formula  space group  system  functional  result
rhombohedral Sr2AsCl  R-3m  (0001)-plane biaxial strain: +2%  GGA-PBEsol  low-frequency dielectric constant 15.8
tetragonal Cs2MgGeTe4  I-42m  -  r²SCAN  me* 0.52 m₀
rhombohedral TiSn3S5Se3  R3m  -  HSE06  D_calc 4.609 g/cm^3; average nearest-neighbor distance 2.532 angstrom; lattice parameter along the a axis 7.477 angstrom; unit cell dimension c 17.89 angstrom; avg. NN distance at the Ti site (6 neighbors) 2.525 angstrom
orthorhombic WTaGe2Si2  Amm2  -  GGA-PBEsol  E_f -0.30 eV atom⁻¹